According to r²SCAN+rVV10//rev-vdW-DF2, the reaction Si3H8* + F* → SiH3SiH2SiH2* + HF* on Si-terminated IrSi(011) (axes b < a < c) precovered with 5.1 F per nm² (cell cross-section 1.57 nm^2) (remark: the same calculation in rev-vdW-DF2 missed its lab check on clean surfaces' barriers; an adsorbed state may be short-lived; it may split as it lands; the surface itself rearranges; the layer rearranges into a higher form than its reference, and a lower one may exist; the barrier may be too high, as the path starts above the reactants' lowest state; only an estimate, as no saddle converged; further bonds break past the saddle) has an Ea relative to separately adsorbed reactants of 0.59 eV.
At the DFT-r2SCAN level, V_O near the a-Al2O3/a-SiO2 interface (6.1 Å into the amorphous SiO2 from interface 1, total charge 0, reaction: among the atoms of Si-Si + HF, a step that breaks F-H and forms Si-H and Si-F) (remark: one path at one site in one model; a more direct path may be much lower; may include a change elsewhere in the stack; not checked against measurements) shows a reverse activation energy of 4.26 eV.
At the transition-state theory on rev-vdW-DF2//r²SCAN+rVV10 level, the reaction Si-O-H* + AlMe3 → Si-O-AlMe2* + CH4 (next cycle's ligand exchange; following O-H* + SiCl4 → O-SiCl3* + HCl and then O-SiCl3* + H2O → O-SiCl2(OH)* + HCl and then O-SiCl2(OH)* + H2O → O-SiCl(OH)2* + HCl and then O-SiCl(OH)2* + H2O → O-Si(OH)3* + HCl; the grafted Si is bonded to one O of the surface) on α-cristobalite SiO2(101) with 4.9 single silanols per nm² (1.63 nm² cell) (remark: r2SCAN+rVV10 missed its lab check on barriers) shows a log10 of the first-order rate constant in s⁻¹ for barrier crossing from the adsorbed state at 100 °C of 7.8, a log10 of the first-order rate constant in s⁻¹ for barrier crossing from the adsorbed state at 200 °C of 8.9, a log10 of the first-order rate constant in s⁻¹ for barrier crossing from the adsorbed state at 300 °C of 9.7 and a log10 of the first-order rate constant in s⁻¹ for barrier crossing from the adsorbed state at 400 °C of 10.2.
At the HISS level, V_O with added N near the a-Al2O3/a-In3GaZn2O8 interface (z = 2.6 Å into amorphous In3GaZn2O8, with z = 0 at interface 1) (remark: one site in one model; shallow levels aren't counted; the defect moves or rebonds away from this site; includes a wider rearrangement of the stack; a more oxidized form may be more stable) shows an equilibrium trap charge state with EF at Ev of a-In3GaZn2O8 of 5 e.